Calculated properties

When CaAl2Si2-type Cd$_2$BaAs$_2$ is calculated with the RPA on formation and cohesion (on PBEsol's orbitals), the RPA atomization energy per atom is 2.59 eV/atom.

We ran r2SCAN+rVV10 on monoclinic CrCs$_4$SiP$_4$ [P2/m] and found that its crystal density is 3.78 g cm⁻³, its energy above the convex hull of competing phases is 31 meV per atom and its atomization energy per atom is 3.15 eV/atom.

We ran r2SCAN+rVV10 on monoclinic V$_2$NaHSe$_2$ [C2/m] and found that its theoretical band-gap energy is 0.29 eV.

When double perovskite FeCoSr$_2$O$_6$ [Fm-3m] is calculated with r2SCAN+U, the E$_{form}$ is -2.05 eV/atom.

When tetragonal FeMnCl$_4$ [P-42$_1$m] is calculated with r2SCAN+U, the crystal density is 3.15 g cm⁻³ and the energy above the convex hull of competing phases is 21 meV per atom.

When orthorhombic Cr$_2$B$_2$O$_5$ [Cmmm] is calculated with r2SCAN+U, the highest magnetic moment on any atom is 3.04 Bohr magnetons, the net magnetization is 0.00 T and the energy by which FM order is favored over the best competing order is -84.8 meV per magnetic atom.

We ran r2SCAN meta-GGA on tetragonal VTiH$_4$ [I4$_1$/amd] and found that its average volume per atom is 6.8 Å^3/atom.

We ran r2SCAN+rVV10, harmonic on orthorhombic BiNa$_2$KF$_6$ [Pmn2$_1$] and found that its lowest Γ-point optical phonon frequency (r2SCAN, negative if imaginary) is -26 1/cm, its highest zone-centre mode frequency from r²SCAN, neglecting LO–TO splitting is 427 1/cm, its lowest r2SCAN vibrational frequency among modes that double the unit cell (negative for an imaginary mode) is -22 1/cm, its r2SCAN imaginary soft-mode frequency (most negative value, 0 if none) is -26 1/cm and its highest r2SCAN phonon frequency is 428 1/cm.

When tetragonal Pb$_5$Na$_3$ [I-42d] (NM calculation) is calculated with r2SCAN meta-GGA, the E$_{form}$ is -0.19 eV/atom.

We ran HSE06 hybrid DFT on HfI2Br2 [P2/c] and found that its theoretical band-gap energy is 3.21 eV.

When cubic ZnRuMg$_2$ [F-43m] is calculated with r2SCAN meta-GGA, the rigidity modulus is 34 GPa and the Young's modulus E is 91 GPa.

When monoclinic SnCoBr$_5$F [P2$_1$] is calculated with r2SCAN meta-GGA, the highest magnetic moment on any atom is 2.49 Bohr magnetons, the net magnetization is 0.00 T and the energy by which FM order is favored over the best competing order is -1 meV per magnetic atom.